Compound; System; Method; Remark; Result
gas-phase reaction BCl3(NH3) → BCl3 + NH3; -; ωB97M-V//PBE0-D3(BJ); this method missed its lab check; "bond strength as the dissociation enthalpy at T = 298 K 100.4 kJ/mol; Gibbs energy change on reaction at 298 K and 1 bar 55 kJ/mol; Gibbs energy change on reaction at 500 K and 1 bar 25 kJ/mol; Gibbs energy change on reaction at 700 K and 1 bar -5 kJ/mol"
gas-phase reaction ZrH4 → ZrH3 + H; -; ωB97M-V//PBE0-D3(BJ); not checked against measurements; "bond strength as the dissociation enthalpy at T = 298 K 304.5 kJ/mol; Gibbs energy change on reaction at 298 K and 1 bar 267 kJ/mol; Gibbs energy change on reaction at 500 K and 1 bar 241 kJ/mol; Gibbs energy change on reaction at 700 K and 1 bar 214 kJ/mol"
the gas-phase reaction Zn(acac)2(OH2) → Zn(acac)2 + H2O; acac: acetylacetonato; ωB97M-V//PBE0-D3(BJ); "not checked against measurements; a ligand is only loosely held"; "bond strength as the dissociation enthalpy at T = 298 K 22.2 kJ/mol; Gibbs energy change on reaction at 298 K and 1 bar -14 kJ/mol; Gibbs energy change on reaction at 500 K and 1 bar -40 kJ/mol; Gibbs energy change on reaction at 700 K and 1 bar -65 kJ/mol"
gas-phase reaction MoCp2H2 → MoCpH2 + Cp; -; ωB97M(2)//PBE0-D3(BJ); "not checked against measurements; far from the other functionals; a ground state's spin is unsure"; bond strength as the dissociation enthalpy at T = 298 K 544.6 kJ/mol